{"formula": "rubidium copper gold hydride (Rb2CuAuH6)", "sg": "I4/mmm", "xc": "HSE", "theoretical smallest direct gap [eV]": 2.58, "theoretical Eg^SOC [eV]": 2.59, "theoretical direct gap Eg,dir with spin-orbit coupling included [eV]": 2.62}
{"formula": "lithium strontium tin nitride (LiSrSnN)", "sg": "I4mm", "xc": "r²SCAN", "principal EFG component Vzz at the Li site [×10²¹ V/m²]": -0.30, "asymmetry parameter η of the Li EFG tensor": 0.00, "Li quadrupolar coupling constant CQ (absolute value) [MHz]": 0.295, "highest NQR transition frequency for Li [MHz]": 0.147, "principal EFG component Vzz at the Sr site [×10²¹ V/m²]": 13.1, "asymmetry parameter η of the Sr EFG tensor": 0.00}